α-elemental bismuth(11-20) surface, slab thickness = 11.3 Å
functional: PBE+D3(BJ)
work function: 4.31 eV
measured: Bi (R-3m): work function 4.31 eV (298 K, photoelectric)

AgAl [P2/m], (100) surface, 13.5 Å film
functional: PBE+D3
work function: 4.23 eV